compound  space group  system  experiment  functional  result
hexagonal WS2  P63/mmc, No. 194  uniaxial [1-100] strain of +3%  unstrained WS2 (P63/mmc): density 7.73 g/cm³; unstrained WS2 (tungstenite, P63/mmc): a = 3.154, c = 12.362 Å  PBE+D3(BJ)  a 3.221 Å; unit-cell parameter c 12.08 Å; ρ 7.727 g cm⁻³; mean nearest-neighbour (NN) spacing 2.407 Å; shortest W–X distance (X in the first shell) 2.407 Å; longest W–neighbour distance in the first coordination sphere 2.432 Å
CoAgTe4  P2/m  -  -  rev-vdW-DF2  a 5.205 Å; b lattice parameter 3.923 Å; unit-cell parameter c 7.306 Å; ρ 7.546 g cm⁻³; mean nearest-neighbour (NN) spacing 2.600 Å; conventional-cell β 92.83 degrees
triclinic VBiO4  P-1, No. 2  pressure: 5 GPa  VBiO4 (pucherite, Pbcn) at ambient pressure: density 6.63 g/cm³ (calculated from unit cell, X-ray)  PBEsol  a 5.255 Å; b lattice parameter 7.059 Å; unit-cell parameter c 7.888 Å; ρ 7.626 g cm⁻³; mean nearest-neighbour (NN) spacing 1.841 Å; mean bond length between the V site and its 6 nearest neighbours 1.909 Å
trigonal Al2Ga3InN6  P3m1, No. 156  (0001) in-plane biaxial strain of -2.4%  -  PBE  a 3.165 Å; unit-cell parameter c 16.08 Å; ρ 5.500 g cm⁻³; mean nearest-neighbour (NN) spacing 1.938 Å; shortest N–X distance (X in the first shell) 1.896 Å; longest N–neighbour distance in the first coordination sphere 2.189 Å
tetragonal Sc2AsPO8  I-4m2, No. 119  -  -  PBE  a 6.766 Å; unit-cell parameter c 6.005 Å; ρ 3.912 g cm⁻³; mean nearest-neighbour (NN) spacing 1.731 Å; shortest P–X distance (X in the first shell) 1.559 Å; longest P–neighbour distance in the first coordination sphere 1.559 Å
monoclinic PbGeO2  C2/m, No. 12  pressure: 3 GPa  -  rev-vdW-DF2  a 4.837 Å; b lattice parameter 4.750 Å; unit-cell parameter c 11.79 Å; ρ 8.129 g cm⁻³; mean nearest-neighbour (NN) spacing 2.096 Å; mean bond length between the Pb site and its 5 nearest neighbours 2.433 Å
InGaTeSe  Ima2  +1% uniaxial strain along [100]  -  r2SCAN  a 6.586 Å; b lattice parameter 8.379 Å; unit-cell parameter c 8.338 Å; ρ 5.646 g cm⁻³; mean nearest-neighbour (NN) spacing 2.706 Å; shortest In–X distance (X in the first shell) 3.293 Å
orthorhombic NbTaK2O6  Pmm2, No. 25  -  -  PBEsol  a 3.982 Å; b lattice parameter 7.965 Å; unit-cell parameter c 4.015 Å; ρ 5.843 g cm⁻³; mean nearest-neighbour (NN) spacing 2.119 Å
tetragonal ZrCaO2I2  P4mm, No. 99  pressure: 2 GPa  -  PBE+D3(BJ)  a 3.780 Å; unit-cell parameter c 8.768 Å; ρ 5.529 g cm⁻³; mean nearest-neighbour (NN) spacing 2.504 Å
rhombohedral Zn3Mg4O7  R3m, No. 160  -  -  PBEsol  a 3.000 Å; unit-cell parameter c 51.27 Å; ρ 5.053 g cm⁻³; mean nearest-neighbour (NN) spacing 2.111 Å; shortest O–X distance (X in the first shell) 2.097 Å; longest O–neighbour distance in the first coordination sphere 2.139 Å
monoclinic Al3Ga2InP6  Pm, No. 6  (010) in-plane biaxial strain of +0.5%  -  PBEsol  a 5.537 Å; b lattice parameter 3.895 Å; unit-cell parameter c 11.80 Å; ρ 3.398 g cm⁻³; mean nearest-neighbour (NN) spacing 2.381 Å; shortest Ga–X distance (X in the first shell) 2.360 Å
orthorhombic GaBiNi2O5  Cmcm, No. 63  -  -  PBE+U  a 3.652 Å; b lattice parameter 5.982 Å; unit-cell parameter c 21.75 Å
Pb2SSe  Pmm2  -  -  PBE  a 4.314 Å; b lattice parameter 6.110 Å; unit-cell parameter c 4.356 Å; ρ 7.600 g cm⁻³; mean nearest-neighbour (NN) spacing 2.968 Å
triclinic HfCa4N4  P-1, No. 2  (100) in-plane biaxial strain of +2%  -  r2SCAN  a 6.070 Å; b lattice parameter 6.231 Å; unit-cell parameter c 9.453 Å; ρ 4.222 g cm⁻³; mean nearest-neighbour (NN) spacing 2.234 Å; shortest N–X distance (X in the first shell) 2.060 Å
hexagonal Cu4Zr3Ge2  P-62m, No. 189  -  -  PBEsol  a 6.367 Å; unit-cell parameter c 3.977 Å; ρ 8.006 g cm⁻³; mean nearest-neighbour (NN) spacing 2.523 Å; shortest Ge–X distance (X in the first shell) 2.477 Å; longest Ge–neighbour distance in the first coordination sphere 2.769 Å
CdHgZn2Te4  R3m  -  -  PBEsol  a 4.442 Å; unit-cell parameter c 43.71 Å; ρ 6.364 g cm⁻³; mean nearest-neighbour (NN) spacing 2.692 Å; shortest Cd–X distance (X in the first shell) 2.775 Å; longest Cd–neighbour distance in the first coordination sphere 2.804 Å